## bare W(110), surface W atom (bonded to 10 W, and to 2 C and Ru of the adsorbate; 0.1 Å below the adsorbate-free surface's top heavy atom) beside reacted tricarbonyl(1,3-cyclohexadiene)ruthenium (split into C8H8O2Ru (on W) and CO (on W)), coverage 0.88 per nm²
r2SCAN on r2SCAN+rVV10 geometries results
remark: other products may be lower
ground-state q_Bader(W): 0.43 e
Bader charge of W with the core hole (hole charge included): -0.17 e

## amorphous InGaZnO4 of low density (5.53 g/cm³), O atom (bonded to 1 In, 2 Ga and 1 Zn; 3.94 Å from the defect) at an O vacancy (charge +2; the missing O was bonded to 2 In and 1 Zn; nearest metals In at 2.2 Å, In at 2.4 Å, Zn at 2.6 Å, Zn at 3.7 Å and Zn at 3.7 Å)
r²SCAN results
remark: such values missed their lab check; a learned potential made the glass
¹⁷O NMR quadrupolar coupling parameter C_Q: 4.02 MHz
asymmetry parameter η of the electric field gradient tensor: 0.10

## gas-phase dissociative ionization e⁻ + GeH3(iPr) → GeH2(iPr)⁺ + H + 2 e⁻
ωB97M-V//ωB97X-D3(BJ) results
remark: not checked against measurements
0 K thermochemical threshold energy: 10.58 eV

## amorphous AlN, reaction Al-N + HCl → Al-Cl + H-N of one molecule with one Al-N bond, at one 1.92 Å bond picked as typical, with the attacked Al bonded to 4 N, and the leaving N to 4 Al at angles of 102°, 106° and 124° to the bond
r2SCAN on r2SCAN+rVV10 geometries results
remark: the same calculation in r2SCAN+rVV10 missed its lab check on reaction energies; a learned potential made the glass; other bonds change too; the search is unsure in glasses with a metal; the molecule falls apart with no barrier
reaction energy relative to the gas-phase molecule and the pristine glass (negative = exothermic): 2.60 eV

## H1 Si3 Y5 (P6_3/mcm, hexagonal), DFT-r2SCAN optimised crystal structure
r²SCAN results
remark: a lower, magnetic state may exist
⟨vF⟩: 2.98 ×10⁵ m/s

## amorphous indium gallium zinc oxide with an atomic ratio of In:Ga:Zn = 3:1:1, In atom (bonded to 5 O and 1 H; to 6 O without the defect; 2.01 Å from the defect) at an O vacancy holding one H (charge -1; as H on metal; the missing O was bonded to 2 In and 1 Zn; nearest metals In at 1.6 Å, In at 2.1 Å, In at 2.2 Å, Zn at 2.6 Å and Zn at 3.1 Å)
r²SCAN results
remark: such values missed their lab check, which had only other elements; a learned potential made the glass; it may ionize in a larger cell; metals trap two of the electrons, and in HSE06 such forms are almost never as stable as charge +1
C_Q (e²qQ/h) of ¹¹⁵In: -172 MHz
asymmetry parameter η of the electric field gradient tensor: 0.59

## CH2NH(ads) → CHNH(ads) + H(ads) on Si-terminated NbSi2(10-12)
r2SCAN+rVV10//rev-vdW-DF2 results
remark: not checked against measurements
reaction energy at infinite separation of the adsorbed species: -0.05 eV

## a free-standing (101) film of 6 cation layers cut from rutile (P42/mnm) TiO2, at -2% biaxial strain, bare
r2SCAN+rVV10 results
remark: not checked against measurements
specific surface energy (mean of both faces, relative to the equally strained crystal): 1.5 J m⁻²
abs. face-to-face vacuum-level offset: 0.00 eV

## non-crystalline SiO2 with 4.1 surface OH groups per square nanometer, tetrakis(ethylmethylamido)hafnium adsorbed on a full inhibitor layer of bis(dimethylamino)dimethylsilane (bound by SiMe2(NMe2)2 + H* → SiC4H12N* + C2H7N; 2.1 per nm²), in-plane cell area 1.45 nm²
rev-vdW-DF2//r2SCAN+rVV10 results
remark: not checked against measurements; one patch of a glass that a learned potential made; the slab has a lower form
adsorption energy for molecular (undissociated) adsorption, negative if favourable: -0.73 eV

## formation of cyclo[C(CH2CH3)CH2CH2CHCHCH]* and H* from cyclo[C(CH2CH3)CH2CH2CH2CHCH]* on the Ru(10-15) facet
r2SCAN+rVV10//rev-vdW-DF2 results
remark: the same calculation in rev-vdW-DF2 missed its lab check
ETS − EIS, with the adsorbed reactant as initial state: 0.38 eV

## YAG (Y3Al5O12), Sb_{Y} center
HSE results
nearest-neighbour Sb–O distance, charge state +2: 2.09 Å
off-centre displacement of the Sb atom at charge +2: 0.01 Å
nearest-neighbour Sb–O distance, charge state 0: 2.33 Å
off-centre displacement of the Sb atom at charge 0: 0.02 Å

## Cu (Fm-3m, cubic), stretched along [100] with all other stress components relaxed to a constant 2 GPa hydrostatic tension, stress and strain in excess of their hydrostatic values
r²SCAN results
remark: past the first instability in r2SCAN
transverse strain along [010] at 25.6% tensile strain: -5.5 %
transverse strain along [010] at 26.2% tensile strain: -5.6 %
transverse strain along [010] at 27.5% tensile strain: -5.6 %
transverse strain along [010] at 30% tensile strain: -5.8 %
transverse strain along [010] at 32.5% tensile strain: -6.0 %
transverse strain along [010] at 35% tensile strain: -6.1 %